Calculated properties

ordered AuCd₀.₅Zn₀.₅ (P4/mmm, no. 123) was studied in r²SCAN (remark: doubtful), where its mean Fermi velocity equals 12.94 10⁵ m/s. Within GGA-PBEsol, Au3Ge (Pm-3m) (remark: doubtful) is found to have a mean Fermi velocity of 8.838 10⁵ m/s. V₂CuSi (P4/mmm, no. 123) was studied in rMS-RPBEl (remark: doubtful), where its mean Fermi velocity equals 3.685 10⁵ m/s. Within vdW-DF2, NbW₃ (Immm, no. 71) (remark: doubtful) is found to have a mean Fermi velocity of 7.293 10⁵ m/s. ZrAuSn₂ (P4/mmm, no. 123) (with the lattice vectors of ZrAuGe₂) was studied in r²SCAN (remark: doubtful), where its mean Fermi velocity equals 5.727 10⁵ m/s. Within WC, AgSbSn (I4mm, no. 107) (remark: doubtful) is found to have a mean Fermi velocity of 7.836 10⁵ m/s. Within SG4, SrLa₂Au (P4mm, no. 99) (remark: doubtful) is found to have a mean Fermi velocity of 2.413 10⁵ m/s. Within GGA-PBEsol, Sr₂RhAg (P4/mmm, no. 123) is found to have a mean Fermi velocity of 5.139 10⁵ m/s, a Drude plasma energy (mean over directions) of 3.502 eV, a Drude plasma energy (in the basal plane) of 3.409 eV, a Drude plasma energy (along c) of 3.682 eV, a resistivity times mean free path, ρλ (mean over directions) of 26.23 10⁻¹⁶ Ω m² and a resistivity times mean free path, ρλ (in the basal plane) of 25.50 10⁻¹⁶ Ω m². Within TM, Li3Te (Pm-3m) (remark: doubtful) is found to have a mean Fermi velocity of 7.802 10⁵ m/s. FePdPt₂ (P4/mmm, no. 123) (+0.75% strain applied along the [110] axis) was studied in N12 (remark: doubtful), where its mean Fermi velocity equals 2.672 10⁵ m/s and its spin polarisation near the Fermi level equals -50.49 %. LaYAl2 (P4/mmm) was studied in HSE (remark: doubtful), where its mean Fermi velocity equals 5.529 10⁵ m/s. Within HSE, TiNbGaAl (Pmmm, no. 47) (+1% isotropic strain within the (100) plane) is found to have a mean Fermi velocity of 6.169 10⁵ m/s, an energy relative to the unstrained cell of 1.511 meV/atom and a mean in-plane stress, positive in tension of 1.079 GPa.